DFT results

When Cu2FeSn (Amm2) is calculated with SevenNet-0 (machine-learned potential), the lowest optical phonon at the zone centre (negative if imaginary) is 71.45 cm⁻¹.
We ran r²SCAN on HfZrGe2O8 (Cm) (on the lattice of HfZrTi2O8) and found that its lowest optical phonon at the zone centre (negative if imaginary) is 107.3 cm⁻¹, its mean electronic relative permittivity is 3.874 and its long-wavelength refractive index (mean over directions) is 1.968.
When GaInPSb (R3m) is calculated with MACE-MPA-0 (machine-learned potential), the lowest optical phonon at the zone centre (negative if imaginary) is 47.40 cm⁻¹.
When Cu3Al (P4/mmm) (-1.5% uniaxial strain along [001]) is calculated with EAM (force field), the lowest optical phonon at the zone centre (negative if imaginary) is 165.4 cm⁻¹.
When CaMg2Bi2 (P-3m1) is calculated with PBE+D3(BJ), the lowest optical phonon at the zone centre (negative if imaginary) is 61.29 cm⁻¹.
When SnO2 (stannic oxide) (P3221) is calculated with GGA-PBEsol, the lowest optical phonon at the zone centre (negative if imaginary) is 96.23 cm⁻¹ and the mean electronic relative permittivity is 3.971. Experimentally, SnO2 (rutile, P42/mnm) has an electronic permittivity of 3.9.
We ran SevenNet-0 (machine-learned potential) on Pd2Fe3 (I4/mmm) and found that its lowest optical phonon at the zone centre (negative if imaginary) is 126.0 cm⁻¹.
When α-nickel monosulfide (P63/mmc) is calculated with r²SCAN, the lowest optical phonon at the zone centre (negative if imaginary) is 99.94 cm⁻¹.
When WO3 (tungstic oxide) (Pm-3m) is calculated with GGA-PBE (remark: doubtful), the lowest optical phonon at the zone centre (negative if imaginary) is -298.4 cm⁻¹.
When NiAs-type magnesium telluride is calculated with GGA-PBE, the lowest optical phonon at the zone centre (negative if imaginary) is 90.13 cm⁻¹ and the mean electronic relative permittivity is 9.002.
We ran PET-OMAD-S (machine-learned potential) on a 2D sheet of Sb2Te3 (antimony tritelluride) and found that its lowest optical phonon at the zone centre (negative if imaginary) is 45.42 cm⁻¹.
When Fe5Co3Pd2 (P4/mmm) is calculated with PET-OMat-S (machine-learned potential), the lowest optical phonon at the zone centre (negative if imaginary) is 62.09 cm⁻¹.
When Ga2CS (R3m) is calculated with vdW-DF2, the lowest optical phonon at the zone centre (negative if imaginary) is 94.16 cm⁻¹.
We ran GGA-PBEsol on Zn2SSe (P-4m2) and found that its lowest optical phonon at the zone centre (negative if imaginary) is 69.46 cm⁻¹, its mean electronic relative permittivity is 6.722 and its long-wavelength refractive index (mean over directions) is 2.593.
We ran PBE+D3(BJ) on WMoS4 (P-6m2) (-1% biaxial strain in the (0001) plane) and found that its lowest optical phonon at the zone centre (negative if imaginary) is 33.53 cm⁻¹, its mean electronic relative permittivity is 12.09 and its long-wavelength refractive index (mean over directions) is 3.477.
We ran GGA-PBEsol on TiNbSi2 (Cmmm) (-1.2% biaxial strain in the (001) plane) and found that its lowest optical phonon at the zone centre (negative if imaginary) is 60.01 cm⁻¹.
When CsRbPb2Br6 (P4/mmm) is calculated with PET-MAD-S 1.6 (machine-learned potential), the lowest optical phonon at the zone centre (negative if imaginary) is -26.81 cm⁻¹.
When 6H-ZnS (P63mc) is calculated with SevenNet-l3i5+D3(BJ) (machine-learned potential), the lowest optical phonon at the zone centre (negative if imaginary) is 40.17 cm⁻¹.
We ran GGA-PBEsol on YAlPAs (Pmm2) and found that its lowest optical phonon at the zone centre (negative if imaginary) is 64.87 cm⁻¹.
We ran GGA-PBE on CSi3 (R3m) and found that its lowest optical phonon at the zone centre (negative if imaginary) is 149.1 cm⁻¹.
When LiInOTe (Pmm2) (-2.25% biaxial strain in the (001) plane) is calculated with r²SCAN (remark: doubtful: it relaxed to a cell whose proportions differ from the given one's by over 8%), the lowest optical phonon at the zone centre (negative if imaginary) is 59.87 cm⁻¹.
We ran SevenNet-l3i5 (machine-learned potential) on CaMg2Sb2 (P-3m1) (on the lattice of CaMg2Bi2) and found that its lowest optical phonon at the zone centre (negative if imaginary) is 58.92 cm⁻¹.
We ran MACE-MPA-0 (machine-learned potential) on Cd3Zn3S5Se (P3m1) and found that its lowest optical phonon at the zone centre (negative if imaginary) is 26.24 cm⁻¹.
When Ga6PAs5 (P3m1) is calculated with GFN1-xTB (tight binding), the lowest optical phonon at the zone centre (negative if imaginary) is 33.20 cm⁻¹.